| Formula | Symmetry | Case | Method | Mean surface energy [J/m²] | Mean tensile surface stress averaged over directions [N/m] |
|---|---|---|---|---|---|
| YbRh2Si2 | I4/mmm | (101) surface, ending in Rh over Si and, on the other side, ending in Yb over Rh | r2SCAN | 2.00 | 0.8 |
| hexagonal AsP$_{2}$SbZr$_{4}$(10$\bar{1}$0) | P$\bar{6}$m2 | Sb (out of Zr$_{2}$Sb) termination above 2 Zr (out of Zr$_{2}$As) and 2 P and, on the other side, As (out of Zr$_{2}$As) termination above 2 Zr (out of Zr$_{2}$Sb) and 2 P | r2SCAN | 1.31 | 1.3 |
| rhombohedral Al$_{30}$Mg$_{23}$(10$\bar{1}$1) | R$\bar{3}$ | Mg termination above Al and, on the other side, Al termination above Mg | r2SCAN | 0.74 | 1.0 |
| YPdGe | Imm2 | (010) surface, ending in half a plane of Y over Pd and, on the other side, ending in half a plane of Y over PdGe | r2SCAN | 1.50 | 0.8 |